Calculated properties

We ran WC on a freestanding sheet of MoTe4V and found that its electron work function is 4.9 eV. When a sheet of ZrTiP2Cl2 (+2% biaxial strain in its plane) is calculated with LDA (remark: doubtful), the electron work function is 5.9 eV. When a freestanding sheet of NbS5SeW2 (uniaxial ε = +1.5% along the shortest lattice translation) is calculated with PBEsol (remark: doubtful), the electron work function is 5.8 eV. When a freestanding sheet of NbS8Sn3 is calculated with WC, the electron work function is 5.9 eV. We ran PBE on a freestanding sheet of P2S6TiV (remark: doubtful) and found that its electron work function is 4.2 eV. We ran PBE on a freestanding sheet of CuO2Sn and found that its electron work function is 5.0 eV. We ran PBEsol on a freestanding sheet of niobium diselenide (biaxial strain ε_∥ = -1.2%) and found that its electron work function is 5.6 eV. When a freestanding sheet of S4WZr is calculated with PBEsol, the electron work function is 6.1 eV. When a sheet of MoPtSe2Te2 is calculated with r2SCAN (remark: doubtful: a missing or small moment may come from starting with too little spin, or none), the electron work function is 4.5 eV. We ran PBEsol on a freestanding sheet of Cl4Cr2FeInO4 (remark: not the ground state) and found that its electron work function is 6.0 eV. We ran PBE on a freestanding sheet of ClPPbSb (remark: doubtful) and found that its electron work function is 3.8 eV. When a freestanding sheet of SeTeZr (biaxial strain ε_∥ = +2%) is calculated with LDA, the electron work function is 5.1 eV.